Calculated properties

Task: estimate the HSE06 on r²SCAN geometries result for an In atom (neighbours O at 2.02, 2.05, 2.08, 2.32 and 2.33 Å; nearest metal Ga at 3.13 Å; 5.38 Å from the defect) at an O vacancy (charge +1; the missing O was bonded to 1 Ga and 2 Zn; nearest metals Zn at 1.8 Å, Zn at 2.6 Å, Ga at 3.5 Å, Zn at 3.6 Å and Zn at 3.6 Å) in amorphous InGaZnO4 (remark: a learned potential made the glass; it may ionize in a larger cell; this form is never the stable one in HSE06).
Answer: spin-up minus spin-down s-electron count in the atomic PAW sphere 0.001 electrons, l = 1 projected spin population in the atom's PAW augmentation sphere 0.000 electrons and spin-up minus spin-down d occupation in the atom's PAW sphere 0.000 electrons

Task: estimate the LAK on r²SCAN geometries result for a Zn atom (neighbours O at 1.94, 1.94 and 1.95 Å; H at 1.72 Å; nearest metal Zn at 3.00 Å; 1.72 Å from the defect) at interstitial H (charge 0; as H on metal; nearest metals Zn at 1.7 Å, Zn at 1.8 Å, Ga at 3.1 Å, Ga at 3.2 Å and Zn at 3.7 Å) in In-Ga-Zn oxide (amorphous, 1:1:4 metal atomic ratio) (remark: a learned potential made the glass; the structure isn't a minimum in HSE06; this form is never the stable one in HSE06).
Answer: spin-up minus spin-down s-electron count in the atomic PAW sphere 0.003 electrons, l = 1 projected spin population in the atom's PAW augmentation sphere 0.026 electrons and spin-up minus spin-down d occupation in the atom's PAW sphere 0.048 electrons

Q: What does LAK on r²SCAN geometries give for an O atom (neighbours Ga at 1.82 Å (which has 3 O), In at 2.13 Å (6 O), In at 2.13 Å (5 O); 2.86 Å from the defect) at an O vacancy (charge +1; the missing O was bonded to 2 In and 1 Ga; nearest metals Ga at 1.7 Å, In at 2.0 Å, In at 2.3 Å, Ga at 3.4 Å and Ga at 3.4 Å) in amorphous In-Ga oxide (In:Ga = 1:2) (remark: a learned potential made the glass; this form is never the stable one in HSE06)?
A: The spin-up minus spin-down s-electron count in the atomic PAW sphere is 0.007 electrons and the l = 1 projected spin population in the atom's PAW augmentation sphere is 0.061 electrons.

Q: What does DFT-r2SCAN give for a Zn atom (neighbours O at 1.95, 1.99, 2.06 and 2.12 Å; nearest metal Zn at 2.86 Å; 2.29 Å from the defect) at interstitial H (charge 0; as H on metal; nearest metals Zn at 1.7 Å, Zn at 2.3 Å, In at 2.7 Å, Ga at 2.7 Å and Zn at 3.0 Å) in amorphous In-Ga-Zn oxide (In:Ga:Zn = 1:1:2) (remark: a learned potential made the glass; this form is never the stable one in HSE06)?
A: The spin-up minus spin-down s-electron count in the atomic PAW sphere is -0.004 electrons, the l = 1 projected spin population in the atom's PAW augmentation sphere is -0.004 electrons and the spin-up minus spin-down d occupation in the atom's PAW sphere is 0.005 electrons.